Simulation summary

ScCoSi (Pnma), (101) surface plane by PET-MAD, on structures that it relaxed and DFT didn't (remark: on (101), next to Co, Sc and Si) -> MLIP activation barrier Ea for N₂ dissociation from the gas phase at MLIP-optimized geometries 0.70 eV, dissociative adsorption energy of N₂ with fragments on neighboring sites, relaxed and evaluated with a machine-learned potential -0.03 eV
ZnBe₃Te₄ (P3m1) by r2SCAN+rVV10 -> volume per atom 24 Å3/atom
Sc₂GaAlTe₆ (P2₁/m) by G0W0 with spin-orbit coupling -> computed electronic band gap 1.7 eV
SrBi₂O₆ (P-31m), neutral O monovacancy (V_{O}), oxygen chemical potential at its upper limit by r2SCAN+rVV10 -> defect formation enthalpy ΔHf 2.0 eV
LiSrCaMg2AlN4 (P21/m) by r2SCAN+U ΔSCF, scaled to measurement -> estimated lowest 4f→5d absorption energy of Ce³⁺ 1.89 eV
TaNi₄Be (R3m) by r²SCAN -> volume per atom 11 Å3/atom
Ca3La2Ge5 (Cmcm) by r²SCAN -> bulk modulus K 57 GPa
CaTi2MoN4 (P63/mmc), (10-14) surface by r²SCAN -> γ_surf 1.1 J m-2